DFT results

* cubic CdS (F-43m, cubic): HSE06 with spin-orbit coupling where it matters, at 300 K valence-band DOS effective mass m_d* from HSE06 1.62 m0
* tetragonal CdZnTe2(001) [zincblende (100)] grown on spinel ZnRh2O4(100): r2SCAN+rVV10 interfacial work of separation 1.78 J/m2, shortest interatomic distance across the interface 1.88 Å, interfacial dipole shift -0.882 eV
* tetragonal Ti5Se4(110) grown on bcc Mo(110): r2SCAN+rVV10 interfacial work of separation 2.31 J/m2, shortest interatomic distance across the interface 2.51 Å, contact potential difference Φ(film) − Φ(substrate) -1.11 eV
* ZnO/Mg0.3125Cd0.25Zn0.4375O on ZnO(0001): HSE06 + spin-orbit coupling electron barrier from the first layer into the second layer -0.180 eV, theoretical energy gap of the first layer 2.47 eV, theoretical energy gap of the second layer 2.48 eV
* fcc Co(111)/hexagonal SrIn2P2(0001) interface: r2SCAN+rVV10 with HSE06 band edges (remark: this method failed a lab check: a barrier's change between two metals on one substrate) E_c − E_F at the interface 1.12 eV, E_F − E_v at the interface -0.116 eV
* Im-3m Li(110) on Pm-3m Ca3SnO(110): r2SCAN+rVV10 (remark: this method failed a lab check: work of separation) interfacial work of separation 1.12 J/m2
* monoclinic TaAs2(100)/orthorhombic AlInN2(010) [wurtzite (10-10)] interface: r2SCAN+rVV10 with HSE06 band edges (remark: this method failed a lab check: a barrier's change between two metals on one substrate) E_c − E_F at the interface 0.251 eV, E_F − E_v at the interface 2.26 eV
* CsCl-type NdZn(110) grown on orthorhombic ScGe(111): r2SCAN+rVV10 interfacial work of separation 1.97 J/m2, shortest interatomic distance across the interface 2.53 Å, contact potential difference Φ(film) − Φ(substrate) -0.837 eV
* hexagonal YCu5(10-10) grown on hexagonal Ta2AlC(0001): r2SCAN+rVV10 interfacial work of separation 3.99 J/m2, shortest interatomic distance across the interface 2.42 Å, contact potential difference Φ(film) − Φ(substrate) -0.800 eV
* CsCl-type PrHg(110)/cubic CdTe(110) interface: r2SCAN+rVV10 with HSE06 band edges (remark: this method failed a lab check: a barrier's change between two metals on one substrate; 4f levels left out) E_c − E_F at the interface 0.140 eV, E_F − E_v at the interface 1.15 eV
* Fd-3m C(111) on I-42d CuBS2(103): r2SCAN+rVV10 with HSE06 band edges hole barrier from the film into the substrate -0.599 eV, electron barrier from the substrate into the film 1.97 eV
* orthorhombic ScAlN2(100) [wurtzite (11-20)] grown on orthorhombic RbO(011): r2SCAN+rVV10 interfacial work of separation 0.576 J/m2, shortest interatomic distance across the interface 2.25 Å, interfacial dipole shift 2.43 eV
* P4/nmm LaOCl(001) on Pm-3m BaSnO3(100), fit 2: r2SCAN+rVV10 with HSE06 band edges hole barrier from the film into the substrate -1.45 eV, electron barrier from the substrate into the film 1.56 eV
* orthorhombic Cu2SnTe3(010) grown on cubic Cu3VS4(110): r2SCAN+rVV10 shortest interatomic distance across the interface 2.30 Å, interfacial dipole shift 0.101 eV
* Ir(001) on Ga2O3(100) (β-gallia structure): r2SCAN+rVV10 (remark: this method failed a lab check: a work of adhesion's change between two substrates) interfacial work of separation 1.16 J/m2, W_adh (upper limit 2 × metal surface energy) 1.16 J/m2, equilibrium contact angle 132 degrees
* monoclinic TaSe3(10-2)/rhombohedral NaInSe2(11-20) interface, fit 2: r2SCAN+rVV10 with HSE06 band edges (remark: this method failed a lab check: a barrier's change between two metals on one substrate) E_c − E_F at the interface 1.06 eV, E_F − E_v at the interface 0.724 eV
* L12 NbRh3(100) grown on rhombohedral TlBiS2(10-14): r2SCAN+rVV10 shortest interatomic distance across the interface 2.29 Å, interfacial dipole shift 1.03 eV
* PtSc/ZrO2 interface: r²SCAN (remark: a learned potential made the glass; this method failed a lab check: effective work function on HfO₂) gate electrode EWF 3.67 eV
* fcc Au(110) grown on cubic TiCoSb(110): r2SCAN+rVV10 (remark: this method failed a lab check: work of separation) interfacial work of separation 2.71 J/m2
* tetragonal MoO2(100) grown on cubic Cu3TaS4(110), fit 2: r2SCAN+rVV10 (remark: this method failed a lab check: work of separation) interfacial work of separation 0.760 J/m2
* tetragonal Ta3B2(110) grown on tetragonal HfO2(100): r2SCAN+rVV10 (remark: this method failed a lab check: work of separation) interfacial work of separation 2.21 J/m2
* hexagonal VP(10-10) grown on cubic SrHg(100): r2SCAN+rVV10 interfacial work of separation 1.59 J/m2, shortest interatomic distance across the interface 2.64 Å, contact potential difference Φ(film) − Φ(substrate) 1.00 eV
* cubic NdSe(100)/cubic PbTiO3(100) interface: r2SCAN+rVV10 with HSE06 band edges (remark: this method failed a lab check: a barrier's change between two metals on one substrate; 4f levels left out) E_c − E_F at the interface -0.0390 eV, E_F − E_v at the interface 2.75 eV
* trigonal Pr2O3(0001)/cubic ZnS(111)A: r2SCAN+rVV10 with HSE06 band edges (remark: 4f levels left out) hole barrier from the film into the substrate -1.63 eV, electron barrier from the substrate into the film 0.159 eV